We ran DLPNO-CCSD(T)/CBS//B3LYP-D4 plus ωB97M-V/SMD solvation on Si–Si bond rupture in aqueous medium with OH⁻ as the etching species (silicon represented by the cluster Si(SiH3)(OH)2–SiH3) (2 additional explicit water molecules, 1 M etchant, associative mechanism) (remark: this method missed its lab check) and found that its ΔG of the product complex vs. separated reactants (25 °C) is -134.4 kJ mol⁻¹.
When aqueous Si–N cleavage of the Si(NH2)F2-N(SiH3)2 cluster model of SiN_x with water as the reactant and NH3 as the promoter (3 additional explicit water molecules, 1 M etchant, associative mechanism) is calculated with LC-ωPBE-D3(BJ)/SMD//B3LYP-D4 (remark: this method missed its lab check), the ΔG of the product complex vs. separated reactants (25 °C) is -50.6 kJ mol⁻¹.